DFT results

When the divacancy in c-silicon (charge -1, spin 1/2, about Cs symmetry, nucleus: Si with 4 Si at 2.36 to 2.40 Å, 4.32 Å from the atom with the most spin, mean of 2 alike) is calculated with HSE (remark: the ground state is unsure; may not be the lowest state of this charge; may be spin-contaminated; not the lowest state that a search found), the local spin population from Voronoi analysis is 0.046 electrons, the Ns↑ − Ns↓ in the atom's PAW sphere is 0.004 electrons, the p-orbital spin population in the atom's PAW sphere is 0.011 electrons and the d-orbital spin population in the atom's PAW sphere is 0.002 electrons.